Computed values

At the r²SCAN-D4/SMD//B3LYP-D4 level, the aqueous cleavage of the Si-O bond of Si(NHSiH3)2(OH)-OSiH3 (a cluster model of silicon oxynitride) by acid hydrolysis with H3O⁺ (3 further explicit waters, etchant at 1 mol/L, associative path) (remark: this method missed its lab check) shows a free energy of activation ΔG<sub>act</sub> (25 °C, max. rise from reactants or any prior minimum) of 58.6 kJ mol⁻¹ and a common logarithm of the transition-state theory (TST) rate per bond per second in 1 molar etchant at 25 °C of 2.5.
According to r²SCAN + T-matrix and Boltzmann transport, a substitutional germanium impurity at the phosphorus site in indium phosphide (InP) (q = -1, no scattering by free electrons or holes) (remark: this method missed its lab check on dopants that give free carriers; the defect's scattering is probably a little low) has a k<sub>L</sub> (300 K, defect conc. 1e17 cm⁻³) of 64.1 W/m·K, a lattice component of the thermal conductivity at 300 K with 1 × 10¹⁸ defects per cm³ of 63.2 W/m·K, a 300 K lattice thermal conductivity at a defect density of 1E19 cm-3 of 56.5 W/m·K, a 300 K lattice thermal conductivity at a defect density of 1E20 cm-3 of 36.2 W/m·K and a lattice part of the thermal conductivity at 300 K with 1 × 10²¹ defects per cm³ of 18.8 W/m·K.
According to HSE06 on r²SCAN geometries, a Zn atom (bonded to 4 O; 3.13 Å from the defect) at an O vacancy holding one H (charge +1; as H on metal; the missing O was bonded to 1 Ga and 2 Zn; nearest metals Zn at 1.7 Å, Zn at 1.8 Å, Ga at 2.6 Å, Zn at 3.1 Å and Ga at 3.2 Å) in amorphous mixed oxide of indium, gallium and zinc in the atomic proportions 1:1:2 (remark: such values missed their lab check; a learned potential made the glass) has a zinc-67 quadrupolar coupling C_Q of -28.9 MHz.
At the ωB97M-V/SMD//B3LYP-D4 level, the aqueous oxidation of the Si-Sn bond of SiH3-SnH3 (a cluster model of SiGeSn) by H2O2 (3 further explicit waters, etchant at 1 mol/L, multistep oxidation) (remark: this method missed its lab check) shows a reactant complex (RC) electronic energy relative to infinitely separated reactants of -18.3 kJ mol⁻¹, an electronic energy of the first transition state relative to the separated reactants (Si-O forms, Si-Sn breaks and H transfer) of 58.2 kJ/mol, an E<sub>el</sub>(INT, bond broken, new group on the center) − E<sub>el</sub>(separated reactants) of 32.9 kJ mol⁻¹, an electronic energy of the second transition state relative to the separated reactants (Sn-O forms, O-O breaks and 2 H transfers) of 80.7 kJ/mol and a product complex (PC) electronic energy relative to infinitely separated reactants of -458.8 kJ mol⁻¹.
According to RPBE//r²SCAN+rVV10, the reaction HBr(g) → HBr(surface, split or whole) on pristine monoclinic ZrO<sub>2</sub>(-111) slab after adding 3.0 HBr per nm² as adsorbate (1.33 nm² slab cell) (remark: not checked against measurements; a rebuilt layer, which a real surface needn't reach) has a mean ΔE<sub>rxn</sub> from zero up to this coverage of -1.08 eV and a mean reaction energy between 1.5 nm⁻² and this coverage of -0.93 eV.
At the B2GP-PLYP-D3(BJ)//ωB97X-D3(BJ) level, Co(CO)(NO)(PH<sub>3</sub>)⁻ formation from gaseous Co(CO)<sub>2</sub>(NO)(PH<sub>3</sub>) by electron-induced dipolar dissociation with loss of CO⁺ (remark: not checked against measurements) shows a 0 K thermochemical threshold energy of 14.69 eV.
At the r²SCAN+rVV10 level, Pca2₁ Hf<sub>0.5</sub>Zr<sub>0.5</sub>O<sub>2</sub> with 6.25% Ge on the cation sites (Hf<sub>15</sub>Zr<sub>15</sub>Ge<sub>2</sub>O<sub>64</sub> SQS (one configuration), (111) film strained biaxially by +2%, collective polarization reversal, anions crossing the cation planes, Pbcm-mediated) (remark: this method missed its lab check; real films switch at far lower fields) shows a forward-switching intrinsic E<sub>c</sub>, from the steepest gradient of the energy–polarization path of 20.5 MV/cm and an intrinsic coercive field from the maximum slope of the switching path, backward of 17.9 MV/cm.
At the ωB97M-V//ωB97X-D3(BJ) level, gaseous W(CO)4(PF3) (name: tetracarbonyl(trifluorophosphine)tungsten) shows a W 5d character of the orbital vacated on vertical ionization of 65 %, an O 2p character of the orbital vacated on vertical ionization of 21 %, a C 2p character of the orbital vacated on vertical ionization of 12 % and a root-mean-square (RMS) radius of the orbital from which the electron is removed in vertical ionization of 1.9 Å.
According to HSE06, the complex formed by a substitutional germanium impurity at the aluminum site and a vacancy on the aluminum sublattice in alpha-alumina (charge -1, spin 1/2, about C1 symmetry, nucleus: Ge with 6 O at 1.84 to 1.95 Å, part of the defect, 5.46 Å from the atom with the most spin) has a germanium-73 quadrupole coupling constant (QCC) of -8.23 MHz, an asymmetry parameter of the electric-field-gradient (EFG) tensor of 0.14 and a spin density integrated over the atom's Voronoi cell of 0.000 electrons.
At the r²SCAN+rVV10//rev-vdW-DF2 level, breakdown of NH<sub>2</sub>NH already adsorbed on Hf/N-terminated HfN(100) into NH<sub>2</sub>* and NH* (remark: not checked against measurements; the program warned about an electronic state) shows a ΔE<sub>rxn</sub> (species adsorbed separately) of -1.69 eV.
At the transition-state theory on optB88-vdW//r²SCAN+rVV10 level, the reaction C3H9OSi* + H2 → C3H10OSi + H* at a full inhibitor layer of (dimethylamino)trimethylsilane (bound by SiMe3(NMe2) + H* → SiC3H9* + C2H7N; 3.4 per nm²) on amorphous TiO<sub>2</sub> with 4.1 OH/nm² (lateral cell area 1.46 nm², under 10 Pa of gas) (remark: r2SCAN+rVV10 missed its lab check on layers' densities and losses; one patch of a glass that a learned potential made) shows an activation energy for reaction out of the adsorbed state from the Arrhenius equation at 250 °C of 1.79 eV, a log10[k(250 °C)/s⁻¹] for the adsorbed precursor state reacting of -6.4, an E<sub>a</sub> for desorption of the gaseous product (Arrhenius, 250 °C) of 0.63 eV, a log10[k<sub>des</sub>(product) (s⁻¹)] at 250 °C of 11.9 and a log10 of the reaction probability at 250 °C of -20.5.
According to HSE06-D3//r²SCAN+rVV10, Ta(NMe2)5 adsorbed on α-cristobalite SiO2(101) with 4.9 Si-CH3 per nm² (adsorbed without dissociation, 0.61/nm²) (remark: not checked against measurements) has an E<sub>ads</sub> (negative for stable adsorption) of -0.70 eV.
At the r²SCAN+rVV10 level, wz-ZnO:Li,In with 4.17% Li and 4.17% In as percentages of all cation sites (fully relaxed, one Zn<sub>44</sub>Li<sub>2</sub>In<sub>2</sub>O<sub>48</sub> SQS, uniform switching through the layered hexagonal (P6_3/mmc) structure) (remark: this method missed its lab check; real films switch at far lower fields) shows a forward-switching intrinsic E<sub>c</sub>, from the steepest gradient of the energy–polarization path of 14.6 MV/cm and an intrinsic coercive field from the maximum slope of the switching path, backward of 14.2 MV/cm.
According to r²SCAN, Si on Hf's site next to Si on Hf's site in HfO2 (Pca21) (charge 0, C1 symmetry, local vibrational mode: the highest of 2 found about its light atoms, mostly of atoms other than the defect's Si and Si) (remark: its lab check passed, but had no case like this) has a harmonic isotope shift for ²⁸Si → ³⁰Si at both Si atoms of the defect of -1.2 cm^-1 and a Δω<sub>harm</sub> (¹⁶O → ¹⁸O at an O site 1.72 Å from the defect Si) of -25.6 cm^-1.
At the r²SCAN level, an oxygen interstitial defect in gallium phosphide (GaP) (at the energy minimum of the migration path) (remark: not checked against measurements) shows a minimum principal component of the elastic dipole tensor for q = 0 (positive = expansive) of 2.5 eV, a P<sub>2</sub> (q = 0), elastic dipole tensor eigenvalue with P<sub>1</sub> ≤ P<sub>2</sub> ≤ P<sub>3</sub> (positive for expansion) of 2.6 eV and a largest eigenvalue of the defect force-dipole tensor at charge 0 (positive when the defect expands the lattice) of 15.5 eV.
According to r²SCAN+rVV10, a polar Pca2_1 Hf<sub>0.5</sub>Zr<sub>0.5</sub>O<sub>2</sub>(111) slab between the (0001) faces of two ruthenium electrodes shorted together (6 cation planes thick, ordered alloy, hcp Ru strained to fit the film, abrupt single-domain model, polarization counted from cubic fluorite, with 1/4 O added for each outermost cation at its top interface, polarized toward the top interface, planes counted from the interface that the polarization points away from) (remark: not checked against measurements) has an out-of-plane polar off-centering of cations relative to anions in cation plane 1 of 0.16 Å, an out-of-plane polar off-centering of cations relative to anions in cation plane 2 of 0.19 Å, an out-of-plane polar off-centering of cations relative to anions in cation plane 3 of 0.18 Å, an out-of-plane polar off-centering of cations relative to anions in cation plane 4 of 0.18 Å, an out-of-plane polar off-centering of cations relative to anions in cation plane 5 of 0.18 Å and an out-of-plane polar off-centering of cations relative to anions in cation plane 6 of 0.21 Å.